Simulation summary

Q: What does PBE0-D3(BJ) on r²SCAN+rVV10 geometries give for one H2 molecule in H-containing amorphous SiOCN (11 at.% H, simulated as Si40O40N18C10H14) (at one cell's lowest site, centred 2.45 Å from the nearest atom of the undisturbed glass, closest contact H to H 2.42 Å) (remark: not checked against measurements; the glass is a bond-switching model)?
A: The binding energy of the dissolved species in the host (free gas as zero, negative if bound) is -0.16 eV.

Q: What does r²SCAN+rVV10 give for one H2 molecule in InGaZnO4 in non-crystalline form (at one cell's lowest site, centred 2.04 Å from the nearest atom of the undisturbed glass, closest contact H to O 1.99 Å) (remark: not checked against measurements; a learned potential made the glass; bonds of the glass change; for the intact gas, which may also react with the glass)?
A: The binding energy of the dissolved species in the host (free gas as zero, negative if bound) is 0.23 eV and the zero-point energy correction to the solution energy is 0.17 eV.

Task: estimate the PBEsol on r²SCAN geometries result for an added Co atom in a-HfO2 (charge -1, Fermi level at mid-gap, mean over cells' lowest sites) (remark: not checked against measurements; a learned potential made the glass; the glass settled further in some cells).
Answer: solution energy referenced to bulk Co 2.85 eV and solution energy relative to an isolated Co atom -2.97 eV

Task: estimate the PBEsol on r²SCAN geometries result for Mo at the Si position in titanium disilicide in Fddd (remark: not checked against measurements).
Answer: heat of solution of molybdenum (references: bulk Mo and bulk Si) 1.91 eV

Q: What does r²SCAN+rVV10 on rescaled r²SCAN geometries give for a B interstitial defect in tungsten disilicide in I4/mmm (most stable site, B next to 4 Si and 4 W, B taken from B2H6 with release of H2) (remark: not checked against measurements)?
A: The solution energy without ZPE correction is 2.80 eV and the ZPE-corrected solution energy (ZPE from r2SCAN) is 2.47 eV.

Q: What does r²SCAN+rVV10 on rescaled r²SCAN geometries give for the B–vacancy complex in molybdenum in Im-3m (B next to 13 Mo, including the vacancy's formation, B taken from α-rhombohedral B) (remark: not checked against measurements)?
A: The solution energy without ZPE correction is 2.14 eV.

Task: estimate the DFT (r2SCAN) result for Ru at the Ta position in tantalum carbide in Fm-3m (rich limits set by the pure elements or spontaneous vacancies, ignoring other compounds) (remark: not checked against measurements).
Answer: heat of solution of bulk ruthenium at the Ta-rich limit 2.30 eV and heat of solution of bulk ruthenium at the C-rich limit 1.67 eV

Q: What does PBEsol on r²SCAN geometries give for a Mo interstitial defect in tungsten mononitride in Pm-3m (remark: not checked against measurements)?
A: The solution energy of Mo relative to bulk Mo is 0.03 eV.

Task: estimate the RPBE on rescaled r²SCAN geometries result for the N–vacancy complex in palladium in Fm-3m (N next to 5 Pd, including the vacancy's formation, N taken from NH3 with release of H2) (remark: not checked against measurements; run without spin, though r2SCAN would give the crystal moments).
Answer: solution energy without ZPE correction 3.17 eV and ZPE-corrected solution energy (ZPE from r2SCAN) 2.76 eV

Task: estimate the r²SCAN on r²SCAN+rVV10 geometries result for one NH3 molecule in hydrogenated amorphous Si network (H12Si108) in which 10% of the atoms are H (at one cell's lowest site, centred 2.64 Å from the nearest atom of the undisturbed glass, closest contact H to H 1.87 Å) (remark: not checked against measurements; a learned potential made the glass; bonds of the glass change; counted from a lower form of the glass).
Answer: binding energy of the dissolved species in the host (free gas as zero, negative if bound) -1.03 eV

Task: estimate the DFT (r2SCAN) result for O trapped at a vacancy of Al in ScAl in Pm-3m (O next to 1 Al and 4 Sc, including the vacancy's formation, O taken from H2O with release of H2, removed Al referred to the pure element) (remark: not checked against measurements).
Answer: solution energy without ZPE correction -1.62 eV and E_sol (with ZPE) -1.84 eV

Task: estimate the RPBE on rescaled r²SCAN geometries result for interstitial B in NiSi in Pnma (most stable site, B next to 4 Si and 6 Ni, B taken from α-rhombohedral B) (remark: not checked against measurements).
Answer: solution energy without ZPE correction 2.01 eV

Task: estimate the optB86b-vdW on r²SCAN geometries result for Ni at the Mo position in molybdenum disilicide in I4/mmm (rich limits set by the pure elements or spontaneous vacancies, ignoring other compounds) (remark: not checked against measurements; may not be converged with the cell's size).
Answer: heat of solution of bulk nickel at the Mo-rich limit 2.07 eV and heat of solution of bulk nickel at the Si-rich limit 0.69 eV

Q: What does PBEsol on rescaled r²SCAN geometries give for a Br interstitial defect in ruthenium in P63/mmc (most stable site, Br next to 4 Ru, Br taken from HBr with release of H2) (remark: not checked against measurements; the small cell strains the interstitial, raising its energy)?
A: The solution energy without ZPE correction is 9.90 eV and the ZPE-corrected solution energy (ZPE from r2SCAN) is 9.94 eV.

Task: estimate the DD-PBE0 on r²SCAN geometries result for amorphous SiOCN with 11% H and one added Mo atom (charge 0, mean over cells' lowest sites) (remark: not checked against measurements; the glass is a bond-switching model).
Answer: solution energy relative to an isolated Mo atom -1.72 eV

Task: estimate the PBEsol on rescaled r²SCAN geometries result for one F atom captured by the Pd monovacancy in palladium silicide in P-62m (the lowest of the inequivalent Pd sites, F next to 1 Si, including the vacancy's formation, F taken from HF with release of H2, removed Pd referred to the pure element) (remark: not checked against measurements).
Answer: solution energy without ZPE correction 2.82 eV and ZPE-corrected solution energy (ZPE from r2SCAN) 2.76 eV

Task: estimate the DD-PBE0 on r²SCAN geometries result for an added Ru atom in a-HfSiO4 (charge +4, Fermi level at mid-gap, mean over cells' lowest sites) (remark: not checked against measurements; a learned potential made the glass).
Answer: solution energy relative to an isolated Ru atom -0.17 eV

Task: estimate the DFT (r2SCAN) result for F trapped at a vacancy of Ti in TiAlN2 in I41/amd (F next to 2 Ti and 5 N and 1 Al, one Al atom moved from its own site to a site of Ti, including the vacancy's formation, F taken from F2 gas, removed Ti referred to the pure element) (remark: not checked against measurements).
Answer: solution energy without ZPE correction 2.58 eV and E_sol (with ZPE) 2.63 eV

Q: What does DFT (r2SCAN) give for one O atom captured by the Au monovacancy in purple plague in Fm-3m (O next to 3 Al, including the vacancy's formation, O taken from H2O with release of H2, removed Au referred to the pure element) (remark: not checked against measurements)?
A: The solution energy without ZPE correction is 1.70 eV and the E_sol (with ZPE) is 1.47 eV.

Q: What does rev-vdW-DF2 on r²SCAN+rVV10 geometries give for one HF molecule in amorphous hydrogenated silicon carbonitride (a-SiCN:H) containing 21 at.% hydrogen (Si46N32C26H28 model) (at one cell's lowest site, centred 2.47 Å from the nearest atom of the undisturbed glass, closest contact H to N 1.53 Å) (remark: not checked against measurements; the glass is a bond-switching model; for the intact gas, which may also react with the glass)?
A: The binding energy of the dissolved species in the host (free gas as zero, negative if bound) is -0.54 eV.

Task: estimate the r²SCAN+rVV10 result for one N2 molecule in amorphous SiO2 containing one OH for every six silicon atoms (simulated as Si36O75H6) (at one cell's lowest site, centred 3.23 Å from the nearest atom of the undisturbed glass, closest contact N to O 3.16 Å) (remark: not checked against measurements; the glass is a bond-switching model).
Answer: binding energy of the dissolved species in the host (free gas as zero, negative if bound) -0.33 eV and zero-point energy correction to the solution energy 0.02 eV

Task: estimate the PBE0-D3(BJ) on r²SCAN+rVV10 geometries result for one H2 molecule in SiOₓ glass (x = 1.75, simulated as Si40O70) (at one cell's lowest site, centred 3.08 Å from the nearest atom of the undisturbed glass, closest contact H to O 2.72 Å) (remark: not checked against measurements; the glass is a bond-switching model).
Answer: binding energy of the dissolved species in the host (free gas as zero, negative if bound) -0.16 eV

Q: What does RPBE on rescaled r²SCAN geometries give for one S atom captured by the Al monovacancy in scandium trialuminide in Pm-3m (S next to 8 Al and 4 Sc, including the vacancy's formation, S taken from S2 gas, removed Al referred to the pure element) (remark: not checked against measurements)?
A: The solution energy without ZPE correction is 0.24 eV and the ZPE-corrected solution energy (ZPE from r2SCAN) is 0.24 eV.

Task: estimate the r²SCAN on r²SCAN+rVV10 geometries result for one N2 molecule in organosilicate glass (SiCOH) with one methyl group to each Si (modelled as Si22C22O33H66) (at one cell's lowest site, centred 2.16 Å from the nearest atom of the undisturbed glass, closest contact N to H 2.58 Å) (remark: not checked against measurements; the glass is a bond-switching model).
Answer: binding energy of the dissolved species in the host (free gas as zero, negative if bound) 0.04 eV